- substitutional C_Si at the coincidence-site interface of C54-structure TiSi₂(001) with bcc-Ta(110), most stable site, one solute atom per 1.18 nm², matched at 6:15 surface cells, rotated by 10.7°, Ta strained by 1.6% and 0.2%, with a the shortest axis and c the longest: DFT (r2SCAN) (remark: an idealized interface, with no sites tried inside the Ta; a lower, rearranged form isn't counted) shortest C–Si interatomic distance involving the solute 1.97 angstrom, shortest C–Ti interatomic distance involving the solute 2.11 angstrom, shortest C–Ta interatomic distance involving the solute 2.24 angstrom, net Bader charge of the C solute -2.13 e, V_Vor(C solute) 10.2 Å^3